Simulation summary

According to r2SCAN, tetragonal Zn-Ni-Ga compound ZnNi2Ga in P4/mmm, #123 (remark: without LO-TO splitting) has an ω_max(Γ) of 264 cm⁻¹.